Simulation summary

* TiSnSe4 [P2221], 2 + 2 superlattice: PBEsol ΔEf -0.5 eV per atom
* ordered NbAs0.5P0.5 [#25], periodic 1/1 multilayer: PBEsol ΔEf -0.9 eV per atom